Compound  Symmetry  System  Method  Remark  Result
single W adatom on a pseudomorphic Ta bilayer on W(110)  -  -  r2SCAN+rVV10  not checked against measurements; the added element's arrangement is assumed  surface migration energy by the hopping mechanism, easiest direction 0.652 eV
glassy Ga2O3  -  Ga atom (neighbours O at 1.82, 1.84, 1.89 and 2.02 Å; nearest metal Ga at 2.77 Å; 2.45 Å from the defect) at an O vacancy (charge +2; the missing O was bonded to 3 Ga; nearest metals Ga at 2.4 Å, Ga at 2.4 Å, Ga at 3.0 Å, Ga at 3.2 Å and Ga at 3.5 Å)  LAK on r2SCAN geometries  such values missed their lab check; a learned potential made the glass; includes a lasting rearrangement of the glass  ⁷¹Ga quadrupolar coupling constant C_Q 48.6 MHz; η (EFG) 0.50
amorphous-state HfF4  -  reaction Hf(CH3)3* + F* + CH4(g) → Hf(CH3)4* + HF(g) at a top Hf atom (originally bonded to 6 F), simulation cell with a 1.39 nm² cross-section parallel to the surface  ωB97M-V//r2SCAN+rVV10  not checked against measurements; one site of one small amorphous model  reaction energy ΔE for taking up the ligand 3.14 eV
the gas-phase reaction RuCp(dmpd) + NH3 → RuCp(NH2) + Hdmpd  -  dmpd: 2,4-dimethylpentadienyl  transition-state theory on ωB97M-V//PBE0-D3(BJ)  not checked against measurements; the saddle lies below the separated products; the barrier from the reactants' complex may be much higher  log10 k_eff (s⁻¹) per molecule at 100 Pa co-reactant pressure and 200 °C -12.9; log10 k_eff (s⁻¹) per molecule at 100 Pa co-reactant pressure and 300 °C -8.9; log10 k_eff (s⁻¹) per molecule at 100 Pa co-reactant pressure and 400 °C -6.7
adsorbed layer of O atoms on Ni(111)  -  0.85 nm² of surface per periodic cell  r2SCAN+rVV10//rev-vdW-DF2  not checked against measurements  mean reaction energy per adsorbate for forming the adlayer from O2(g), at 16.5 nm⁻² -1.53 eV
a-InGaZnO4 at a low density of 5.53 g/cm³  -  O atom (bonded to 1 In, 1 Ga and 1 Zn at 1.89 to 2.14 Å), quenched sample no. 7, free of defects  r2SCAN with semicore states  such values missed their lab check; a learned potential made the glass  C_Q(¹⁷O) 4.48 MHz
gas-phase dissociation Rh(hfac)⁻ → Rh + hfac⁻  -  hfac: hexafluoroacetylacetonato  ωB97M-V//ωB97X-D3(BJ)  not checked against measurements; spin-contaminated; a ground state's spin is unsure; an atom's spin-orbit lowering may be too small  ΔE of dissociation at 0 K 1.39 eV
wurtzite gallium mononitride  -  substitutional sodium on the gallium site, lowest formation energy configuration for each q  DD-r2SCAN  not checked against measurements  P_min (q = 0), lowest principal value of the elastic dipole tensor Pij (P > 0 for expansion) 10.9 eV; second-largest principal component of the elastic dipole tensor for charge state 0 (positive if the defect expands the lattice) 11.3 eV; elastic dipole tensor, max. principal value (q = 0, > 0 for expansion) 11.7 eV
amorphous In-Ga mixed oxide with a molar In-to-Ga ratio of 1:1  -  O atom (bonded to 3 In and 1 Ga; 3.76 Å from the defect) at interstitial H (charge -1; as a hydroxyl; nearest metals Ga at 2.5 Å, In at 2.6 Å, In at 2.8 Å, In at 2.9 Å and In at 3.0 Å)  DFT (r2SCAN)  such values missed their lab check; a learned potential made the glass; metals trap two of the electrons, and in HSE06 such forms are almost never as stable as charge +1; includes a lasting rearrangement of the glass  C_Q(¹⁷O) -1.99 MHz; η (EFG) 0.39
β-Si3N4(0001) with 6.0 NH2 and 6.0 NH per nm²  -  C atom (in C6H18N3Zr; bonded to 3 H and N; one of 6 alike) of the adsorbed product of the step N-H* + Zr(NMe2)4 → N-Zr(NMe2)3* + HNMe2, coverage 0.67 per nm²  PBEsol ΔSCF on r2SCAN+rVV10 geometries  its lab check passed, but had no case like this; the product may have lower forms  C 1s BE (vs. E_vac of the adsorbate-free surface, one-point calibration to experiment) 289.16 eV
C2H5* + O* → C2H4* + OH* step on the (111) surface of Rh  -  -  r2SCAN+rVV10//rev-vdW-DF2  not checked against measurements; the slab's lower magnetic state isn't used  ΔE_rxn (species adsorbed separately) -0.17 eV
Mo  Im-3m  free-standing 2.9 nm thick (110) film, 13 atomic layers, with 7.1 N atoms/nm² adsorbed in an ordered layer on the top face, 300 K, current along [001]  DFT (r2SCAN)  not checked against measurements  ballistic conductance normalised to width 34.4 G₀/nm; area-specific ballistic conductance G_bal/A 0.919 ×10¹⁵ S/m²; ballistic conductance per area normalized to the bulk value 0.746; ratio of electrical conductivity to that of the bulk for a common constant relaxation time 0.599; ballistic conductance relative to the clean film along the same crystal direction 0.721